CH2CHCCH(ads) on Mo(321) was studied in detailed balance with unit sticking on r2SCAN+rVV10//rev-vdW-DF2 (remark: the same calculation in rev-vdW-DF2 missed its lab check on binding energies), where its lg(k_des/s⁻¹) at T = 200 °C equals -38.8, its lg(k_des/s⁻¹) at T = 300 °C equals -28.7 and its lg(k_des/s⁻¹) at T = 400 °C equals -21.6.